DFT-HSE06 predicts that the Mg-Mg pair (MgAl–MgAl) in corundum (Al2O3) (charge +1, spin 3/2, about C1 symmetry, nucleus: O with 4 Al at 1.87 to 2.04 Å, 2.49 Å from the atom with the most spin) (remark: the ground state is unsure) has a ¹⁷O principal hyperfine coupling constant (smallest in magnitude) of 2.87 MHz, an intermediate-magnitude principal value of the ¹⁷O hyperfine tensor of 2.90 MHz, an oxygen-17 hyperfine interaction tensor eigenvalue farthest from zero of -25.2 MHz and a core contribution to the ¹⁷O Fermi contact term of 7.80 MHz.
DFT-HSE06 gives interstitial Rh in monoclinic HfO2 (P21/c) (charge +2, spin 1/2, about Ci symmetry, nucleus: O with 4 Hf at 2.18 to 2.28 Å, 2.61 Å from the atom with the most spin, mean of 2 alike) a ¹⁷O principal hyperfine coupling constant (smallest in magnitude) of -29.0 MHz, an intermediate-magnitude principal value of the ¹⁷O hyperfine tensor of -29.1 MHz, an oxygen-17 hyperfine interaction tensor eigenvalue farthest from zero of -64.1 MHz and a core contribution to the ¹⁷O Fermi contact term of 9.30 MHz.